DFT results

formula  space group  system  theory  remark  result
thermal ALD of RuAl on Al-terminated RuAl(100) from Ru(dmbd)(CO)3, then Al(CH3CH(CH2)CH3)3  -  doses: 10 Pa for 2 s then 100 Pa for 10 s, with 5 s purges, dmbd: 2,3-dimethylbutadiene  a mean-field microkinetic model on RPBE//rev-vdW-DF2 (worse than guessing on published processes)  this model missed its lab check; growth from the precursor alone may be false; the model has no sink for the precursor's carbon, so any that stays limits growth; no growth of RuAl; that may be false, as this functional puts deposition too far uphill  net Al GPC at 400 °C 0.00 atoms/nm²; net Ru GPC at 400 °C 0.00 atoms/nm²
Ag3Sn  Pmmn  slip by [010] on (001), between atomic planes 1.70 Å apart, axes b < c < a  RPBE on r²SCAN geometries  not checked against measurements  γ_usf with in-plane atomic positions held fixed and relaxation along the plane normal 584 mJ/m²
gas-phase reaction OsCp2 + NH3 → OsCp(NH2) + CpH  -  -  ωB97M-V//PBE0-D3(BJ)  not checked against measurements  reaction enthalpy at 298 K 301.2 kJ mol⁻¹; Gibbs free energy of reaction at 298 K and 1 bar 279 kJ mol⁻¹; Gibbs free energy of reaction at 500 K and 1 bar 264 kJ mol⁻¹; Gibbs free energy of reaction at 700 K and 1 bar 249 kJ mol⁻¹
diamond cubic Si  Fd-3m  Cr on Si's site, charge 0, spin 1, about Td symmetry, nucleus: Si with 4 Si at 2.35 to 2.36 Å, 3.87 Å from the atom with the most spin, mean of 12 alike  DFT-HSE06  may be spin-contaminated  ∫(ρ↑ − ρ↓) dV over the atom's Voronoi cell -0.012 electrons; integrated s spin density inside the atomic PAW sphere 0.001 electrons; N_p↑ − N_p↓ in the atom's PAW sphere -0.002 electrons; atomic d spin population ρ_d (PAW sphere) -0.002 electrons
amorphous 2:1:2 indium-gallium-zinc oxide  -  O atom (bonded to 4 In at 2.09 to 2.63 Å), pristine, quenched model 3  LAK on r²SCAN geometries  such values missed their lab check; a learned potential made the glass  ¹⁷O C_Q -1.89 MHz
α-cristobalite SiO2(101) with 4.9 single silanols per nm²  -  band of the O-H stretch of hydrogen-bonded OH bonded to Si (2 modes per cell) at the reacting site before the step Hf-O-H* + ZrCl4 → Hf-O-ZrCl3* + HCl (earlier: HfCl4 binds at O-H and loses Cl as HCl, then H2O replaces the grafted group's Cl with OH, releasing HCl (three times)), 1.6 nm² cell  r²SCAN+rVV10  -  bond length averaged over the stretching bonds 0.983 angstrom; longitudinal interatomic force constant (Cartesian IFC) of the bond 39.5 eV/Å²; H···O hydrogen bond distance 1.77 angstrom
CH2CHCHC/Ru(0001)  -  -  rev-vdW-DF2  this method missed its lab check  formation energy relative to CH4(g) and H2(g) 2.86 eV
AlN(0001) slab with a mixed top termination of 75% Al–NH2 and 25% Al–NH3  -  surface N atom (bonded to 3 H and Al; donating 3 H bonds to N; level with the surface's top heavy atom; one of 3 alike)  HSE06 ΔSCF on r²SCAN+rVV10 geometries  its lab check passed, but had no case like this; the slab has an unscreened polarization field  binding energy E_b of the nitrogen 1s level with respect to the vacuum level on a scale anchored to one measured peak 403.43 eV